First-principles data

compound & symmetry & case & theory & remark & result \\
\hline
HfZrVN3 & P3m1, #156 & - & GGA-PBEsol & doubtful & DOS within ~0.2 eV of E_F 0.499 states/eV per atom \\
ScPt3 & Pm-3m & on the lattice of YPt3 & MACE-MPA-0 (machine-learned potential) & - & wavenumber of the lowest-lying optical phonon at the Brillouin zone centre (negative if imaginary) 87.48 cm-1 \\
As2TaOsO8 & I-4 & - & GGA-PBE & - & DOS within ~0.4 eV of E_F 0.235 states/eV per atom; spin polarization around the Fermi energy -26.98 %; largest local spin magnetic moment μ_spin 0.424 μ_B \\
Cu2Sb3Sn & Amm2, #38 & P = 1.5 GPa & GGA-PBEsol & - & calculated bandgap 0.00 eV \\
NbReSe2Te2 & P-6m2 & at 3 GPa & DFT-LDA & - & DOS within ~0.2 eV of E_F 0.917 states/eV per atom \\
InGaSn2O6 & R3, #146 & - & SevenNet-0 (machine-learned potential) & without LO-TO splitting & highest phonon wavenumber at q = 0 (without LO–TO splitting) 603 cm-1 \\
Ba3ZrTi2O9 & P-3m1, #164 & - & GGA-PBE & - & calculated bandgap 2.18 eV \\
YInAlN3 & P21 & +2.4% shear strain between [100] and [010] & GGA-PBEsol & - & electron effective mass 0.37 m_e \\
Li2NbTaO6 & R-3, #148 & - & SevenNet-l3i5 (machine-learned potential) & - & cell volume per atom 11.0 Å³ per atom \\
MgGeI4 & - & atomically thin sheet, lattice fixed to that of CdGeI4 & PET-OMat-S (machine-learned potential) & without LO-TO splitting & highest phonon wavenumber at q = 0 (without LO–TO splitting) 223 cm-1 \\
LiPdAl2 & Fm-3m, #225 & - & GGA-PBEsol & - & DOS within ~0.2 eV of E_F 0.225 states/eV per atom; average v_F 10.70 10⁵ m/s \\
La2FeSiO6 & P4/mmm, #123 & - & GGA-PBEsol & - & magnetic moment per atom 0.27 μ_B/atom \\
ZrMo2NbN4 & Cmmm, #65 & lattice fixed to that of ZrTi2NbN4 & DFT-LDA & - & DOS within ~0.2 eV of E_F 0.577 states/eV per atom \\
PtCu4Al2 & R3m, #160 & - & PET-OMAD-S (machine-learned potential) & without LO-TO splitting & highest phonon wavenumber at q = 0 (without LO–TO splitting) 345 cm-1 \\
WMo2N3 & C2/m & - & GGA-PBEsol & - & DOS within ~0.4 eV of E_F 0.453 states/eV per atom \\
NbNiSi & F-43m & -0.75% biaxial strain in the (111) plane & GGA-PBEsol & - & cell volume per atom 14.7 Å³ per atom \\